When the (201) surface of Zr4N5 in C2/m is calculated with r²SCAN (remark: on (201), C next to Zr, H to N), the r²SCAN co-adsorption energy of adjacent CH4 fragments is 0.44 eV.

We ran r²SCAN on LiPt2Al4 in R-3m and found that its elastic shear modulus is 59 GPa and its Young's modulus E is 155 GPa.

We ran r²SCAN on Na2Li2BaMo3O12 in I4_1/acd (non-spin-polarized) and found that its average volume per atom is 14.1 Å^3/atom.

We ran r²SCAN on GaAlO3 in Pna2_1 and found that its volumetric mass density is 5.00 g cm⁻³, its decomposition energy (negative if stable) is 27 meV/atom and its cohesive energy of the solid is 5.66 eV per atom.

We ran r2SCAN+rVV10 on NbMo4As4 in I4/m and found that its volumetric mass density is 8.38 g cm⁻³, its decomposition energy (negative if stable) is 6 meV/atom, its cohesive energy of the solid is 5.20 eV per atom and its DOS(EF) is 0.29 per eV per atom.

When the BeAlCrO4 (001) surface in P4_122 is calculated with r²SCAN, the surface formation energy is 1.72 J/m².

When CuAlSnS4 in I-4 is calculated with r²SCAN, the elastic shear modulus is 26 GPa and the Young's modulus E is 66 GPa.

We ran r²SCAN on the CaIrSi (101) surface in Pnma and found that its electron work function is 2.38 eV.